Simulation summary

Q: What does HSE06 give for ScNi₂Si₂ (scandium nickel silicide) in No. 139?
A: The DOS near E_F (about ±0.2 eV) is 0.460 states/eV per atom.

Task: estimate the PBEsol result for CaLa2PtN in P4/mmm.
Answer: DOS near E_F (about ±0.2 eV) 0.853 states/eV per atom